First-principles data

We ran transition-state theory on RPBE//r²SCAN+rVV10 on the etch step (*Si)3SiBr + HBr(g) → (*Si)2SiBr2 + *SiH (HBr breaking the Si-Si back bond) on Si(111) capped by a monolayer of Br, one on each topmost Si (1.15 nm² cell) (remark: r2SCAN+rVV10 missed its lab check on barriers; a lower path may exist) and found that its log10 r (r in s⁻¹ per free site) from the gas phase at 1 Torr, 25 °C is -77.0, its log10 r (r in s⁻¹ per free site) from the gas phase at 1 Torr, 250 °C is -43.1 and its log10 r (r in s⁻¹ per free site) from the gas phase at 1 Torr, 600 °C is -25.0. We ran transition-state theory on HSE06-D3(BJ)//r²SCAN+rVV10 on the etch step (*Ge)2(*GeH)SiH + H2O(g) → (*Ge)(*GeH)SiH(OH) + *GeH (H2O breaking the Si-Ge back bond) on H-terminated Si<sub>0.5</sub>Ge<sub>0.5</sub>(100)-(2×1) with one H per dimer atom (at the Si that starts bonded to H at 1.49, Ge at 2.38, Ge at 2.39 and Ge at 2.45 Å, whose 2.39 Å bond breaks, 1.22 nm² cell) (remark: r2SCAN+rVV10 missed its lab check on barriers; one random arrangement of the alloy) and found that its log₁₀ of the barrier-crossing rate (s⁻¹ per free site) from the gas phase at 25 °C and 1 Torr is -18.5, its log₁₀ of the barrier-crossing rate (s⁻¹ per free site) from the gas phase at 250 °C and 1 Torr is -9.7, its log₁₀ of the barrier-crossing rate (s⁻¹ per free site) from the gas phase at 600 °C and 1 Torr is -4.8, its log10 k (k in s⁻¹, reaction from the adsorbed state, 25 °C) is -13.1 and its log10 k (k in s⁻¹, reaction from the adsorbed state, 250 °C) is -3.1. When the etch step (*O)SiF3 + HF(g) → *OH + SiF4(g) (HF breaking the last Si-O back bond, with a neighbouring group of the surface as the proton's relay; once the site has reacted with 1 HF) on silanol-terminated alpha-quartz SiO<sub>2</sub> (0001) surface, 9.7 OH nm⁻², all geminal (1.44 nm² cell) is calculated with transition-state theory on r²SCAN+rVV10 (remark: this method missed its lab check on barriers; a higher saddle may lie on the way), the log10 r (r in s⁻¹ per free site) from the gas phase at 1 Torr, 25 °C is -5.3, the log10 r (r in s⁻¹ per free site) from the gas phase at 1 Torr, 250 °C is -2.6, the log10 r (r in s⁻¹ per free site) from the gas phase at 1 Torr, 600 °C is -1.1, the log10 of the surface reaction rate constant in s⁻¹ at 25 °C, from the adsorbed state is -4.7, the log10 of the surface reaction rate constant in s⁻¹ at 250 °C, from the adsorbed state is 2.2 and the log10 of the surface reaction rate constant in s⁻¹ at 600 °C, from the adsorbed state is 5.8. We ran transition-state theory on r²SCAN+rVV10 on the etch step (*Ge)2(*GeH)GeH + HBr(g) → (*Ge)2GeHBr + *GeH2 (HBr breaking the Ge-Ge dimer bond) on (2×1)-reconstructed Ge(100) surface with each dimer atom capped by a single H (1.28 nm² cell) (remark: this method missed its lab check on barriers; a lower path may exist) and found that its log₁₀ of the barrier-crossing rate (s⁻¹ per free site) from the gas phase at 25 °C and 1 Torr is -13.4, its log₁₀ of the barrier-crossing rate (s⁻¹ per free site) from the gas phase at 250 °C and 1 Torr is -6.3, its log₁₀ of the barrier-crossing rate (s⁻¹ per free site) from the gas phase at 600 °C and 1 Torr is -2.4, its log10 k (k in s⁻¹, reaction from the adsorbed state, 25 °C) is -6.6 and its log10 k (k in s⁻¹, reaction from the adsorbed state, 250 °C) is 1.4. We ran transition-state theory on ωB97M-V//r²SCAN+rVV10 on the reaction H(g) + CH3* → CH2* + H2(g) (abstraction by a radical) at a surface C atom on otherwise H-terminated 4H-SiC(000-1) (a neighbouring C bears H, 0.98 nm² cell) (remark: r2SCAN+rVV10 missed its lab check on barriers) and found that its log10 r (r in s⁻¹ per free site), from the gas phase at 1 Torr and 1100 °C is 4.2, its log10 r (r in s⁻¹ per free site), from the gas phase at 1 Torr and 1350 °C is 4.4 and its log10 r (r in s⁻¹ per free site), from the gas phase at 1 Torr and 1600 °C is 4.6.